First-principles data

Formula & Theory & Dead layer [Å of SiO₂] & Capacitor's equivalent oxide thickness [Å] \\
\hline
Au on AO-ended BaZrO3 at +0% strain, with Ti in its skin & PBEsol slabs in finite fields & -0.523 & 1.21 \\